DFT results

Q: What does ωB97M-V/SMD//B3LYP-D4 give for the intermediate in the aqueous cleavage of the B-O bond of BF2-OSi(OH)3 (a cluster model of borosilicate glass) by F⁻ (3 further explicit waters, etchant at 1 mol/L, associative path; at this point: adduct)?
A: The B-O Wiberg bond order (bond to the leaving group) is 0.80, the intrinsic atomic orbital charge on the central B is 1.02 e and the intrinsic atomic orbital charge on the leaving O is -0.93 e.